Simulation summary

monoclinic C3Si5 (space group Cm, no. 8) | r2SCAN+rVV10 | mean density of states in a window of roughly ±0.2 eV centred on E_F 0.196 states/eV per atom
rhombohedral CaBe3O8 (calcium beryllium oxide) (space group R-3, no. 148) | SevenNet-l3i5 (machine-learned potential) (remark: without LO-TO splitting) | highest-frequency Γ mode without LO–TO splitting 1599 cm⁻¹